Simulation summary

Crystal & Symmetry & System & Method & Remark & Result \\
\hline
K4CdCl6 (tetrapotassium cadmium hexachloride) & #167 & neutral antisite cadmium on the potassium sublattice (CdK) (8-fold site), supercell of 44 atoms & r²SCAN+rVV10 & - & net spin moment of the cell 1 μB; largest spin moment on one atom 0.489 μB \\
GdSnO & #129 & neutral gadolinium vacancy (VGd), supercell of 24 atoms & r²SCAN+SOC & - & net spin moment of the cell 48.2 μB; largest spin moment on one atom 6.722 μB; largest orbital moment on one atom, in size 0.003 μB \\
rock salt lead monosulfide & - & rhodium atom occupying a lead lattice site (RhPb), on 1 of 16 sublattice sites & AM05 & doubtful & net spin moment of the cell 1 μB; largest spin moment on one atom 0.323 μB \\
CaCuPtO4 & #74 & silver atom occupying a copper lattice site (AgCu), on 1 of 4 sublattice sites & DFT-r2SCAN & doubtful: the moment doesn't fit the electron count, so bands are partly filled on this k-mesh & net spin moment of the cell 3.332 μB; largest spin moment on one atom 0.618 μB \\
delafossite copper aluminum dioxide & #166 & iridium atom occupying a copper lattice site (IrCu), on 1 of 16 sublattice sites & DFT-r2SCAN & - & net spin moment of the cell 2 μB \\
MoO2Cl2 & - & N substituting for O (site 2 of 2) in a sheet, 1 in 8 & DFT-r2SCAN & - & net spin moment of the cell 1 μB; largest spin moment on one atom 0.408 μB \\
InSbO3 & - & Hg substituting for In in a sheet, 1 in 6 & WC & doubtful: the moment doesn't fit the electron count, so bands are partly filled on this k-mesh & net spin moment of the cell 0.886 μB; largest spin moment on one atom 0.070 μB \\
cubic magnesium dioxide & - & bromine atom occupying an oxygen lattice site (BrO), on 1 of 32 sublattice sites & DFT-PBEsol & - & net spin moment of the cell 1 μB; largest spin moment on one atom 0.507 μB \\
Mg3CdZn3O7 & #8 & neutral zinc vacancy (VZn) (site 1 of 3), supercell of 28 atoms & DFT-PBEsol & - & net spin moment of the cell 2 μB; largest spin moment on one atom 0.393 μB \\
Ba3ZrTi2O9 & #164 & neutral interstitial fluorine (F_i), supercell of 30 atoms & PBEsol+U & - & net spin moment of the cell 1 μB; largest spin moment on one atom 0.223 μB \\
magnesium metasilicate post-perovskite & - & antimony atom occupying a magnesium lattice site (SbMg), on 1 of 12 sublattice sites & LMBJ & - & net spin moment of the cell 1 μB; largest spin moment on one atom 0.326 μB \\
ordered Rb0.8K0.2H & #166 & barium atom occupying a rubidium lattice site (BaRb) (site 2 of 2), on 1 of 12 sublattice sites & DFT-r2SCAN & doubtful & net spin moment of the cell 0.333 μB; largest spin moment on one atom 0.032 μB \\
Co3Al3Si & #166 & gallium atom occupying a silicon lattice site (GaSi), on 1 of 4 sublattice sites & DFT (LDA) & doubtful & net spin moment of the cell 0.960 μB \\
SnGe2N4 & Fd-3m & neutral Ge vacancy, 28-atom cell & DFT-PBEsol & - & net spin moment of the cell 4 μB; largest spin moment on one atom 0.481 μB \\
pyrite-type palladium dinitride & #205 & chromium atom occupying a palladium lattice site (CrPd), on 1 of 16 sublattice sites & MS-B86bl & doubtful: the moment doesn't fit the electron count, so bands are partly filled on this k-mesh & net spin moment of the cell 3.385 μB; largest spin moment on one atom 3.119 μB \\
GdNbO4 & C2/c & - & DFT-PBEsol & - & net spin moment of the cell 28 μB; largest spin moment on one atom 6.874 μB \\
BN (boron nitride) & #216 & carbon atom occupying a nitrogen lattice site (CN), on 1 of 27 sublattice sites & DFT-PBEsol & doubtful: the moment doesn't fit the electron count, so bands are partly filled on this k-mesh & net spin moment of the cell 0.706 μB; largest spin moment on one atom 0.115 μB \\
ZnAl2SnO6 & R3 & Sb substituting for Sn, 1 in 4 & DFT-r2SCAN & - & net spin moment of the cell 1 μB; largest spin moment on one atom 0.189 μB \\
TiFeIrGa & #216 & platinum atom occupying an iridium lattice site (PtIr), on 1 of 8 sublattice sites & DFT-r2SCAN & doubtful & net spin moment of the cell 1.087 μB; largest spin moment on one atom 1.107 μB \\
zinc-blende BeS & F-43m & Sb substituting for S, 1 in 27 & DFT (LDA) & doubtful: the moment doesn't fit the electron count, so bands are partly filled on this k-mesh & net spin moment of the cell 0.704 μB; largest spin moment on one atom 0.157 μB \\
ZnTe (zinc telluride) & - & palladium atom occupying a zinc lattice site (PdZn), on 1 of 16 sublattice sites & r²SCAN+rVV10 & doubtful: the moment doesn't fit the electron count, so bands are partly filled on this k-mesh & net spin moment of the cell 0.889 μB; largest spin moment on one atom 0.329 μB \\
KCuS & P63/mmc & Ba substituting for K, 1 in 8 & DFT-HSE06 & doubtful & net spin moment of the cell 0.250 μB; largest spin moment on one atom 0.017 μB \\
ordered GaP0.75Sb0.25 & #121 & silicon atom occupying a phosphorus lattice site (SiP) (site 2 of 2), on 1 of 12 sublattice sites & PBEsol+D3(BJ) & doubtful & net spin moment of the cell 0.147 μB; largest spin moment on one atom 0.044 μB \\
ThNAt & #129 & neutral interstitial hydrogen (H_i), supercell of 24 atoms & r²SCAN+rVV10 & - & net spin moment of the cell 1 μB; largest spin moment on one atom 0.270 μB \\